Computed values

Crystal; Case; Functional; Remark; W–H bond length [Å]; Shortest W-W bond distance [Å]; Longest W–W bond length [Å]
clean W(110) surface; "surface W atom (bonded to H and 10 W; level with the adsorbate-free surface's top heavy atom) beside intact adsorbed SiMe3(NHSiMe3), adsorbate coverage of 0.88 per nm²"; r²SCAN+rVV10; at best metastable, as a reacted form is lower; 2.17; 2.70; 3.17